DFT results

Compound & System & Method & Remark & net Ru GPC at 400 °C [atoms/nm²] \\
\hline
ruthenium deposition on the (0001) face of ruthenium by thermal ALD with (η5-C5H5)Ru(CO)2(CH3), O$_{2}$ and CH$_{3}$OH dosed in that order & doses: 10 Pa for 2 s then 100 Pa for 10 s then 100 Pa for 10 s, with 5 s purges & a mean-field microkinetic model on RPBE//rev-vdW-DF2 (worse than guessing on published processes) & this model missed its lab check; the model has no sink for the precursor's carbon, so any that stays limits growth; etching; that may be false, as this functional puts deposition too far uphill; etching may be this functional's error & -0.19 \\